First-principles data

GGA-PBEsol predicts that MgRe2Al (space group P4mm) has a B0 of 153 GPa. r²SCAN gives Re2B3 (space group P-3m1) a B0 of 358 GPa.